Computed values

crystal; functional; remark; result
CH3C(CH)O(a) → CH3CCH(a) + O(a) on the Mo(110) facet; harmonic transition-state theory on rev-vdW-DF2; this method missed its lab check on barriers; "log10 of the forward rate constant in s⁻¹ (200 °C) 12.0; log10 of the forward rate constant in s⁻¹ (300 °C) 12.1; log10 of the forward rate constant in s⁻¹ (400 °C) 12.3; log10 of the backward rate constant in s⁻¹ (300 °C, per site at unit coverages) -8.0"
reaction RhO(Cp)* → Rh(Cp)* + O* on Rh(211); harmonic transition-state theory on optB88-vdW//rev-vdW-DF2; "the same calculation in rev-vdW-DF2 missed its lab check on barriers; a bond is so stretched that an adsorbate may be little more than its pieces; the barrier may be far too high, as the path may not begin at the reactant's lowest pose"; "log10 of the forward rate constant in s⁻¹ (200 °C) 7.7; log10 of the forward rate constant in s⁻¹ (300 °C) 8.7; log10 of the forward rate constant in s⁻¹ (400 °C) 9.4"
Ru(OH)F4(a) → RuOF4(a) + H(a) on the Ru(0001) facet; harmonic transition-state theory on rev-vdW-DF2; this method missed its lab check on barriers; "log10 of the forward rate constant in s⁻¹ (200 °C) 5.4; log10 of the forward rate constant in s⁻¹ (300 °C) 6.8; log10 of the forward rate constant in s⁻¹ (400 °C) 7.7; log10 of the backward rate constant in s⁻¹ (300 °C, per site at unit coverages) 4.5"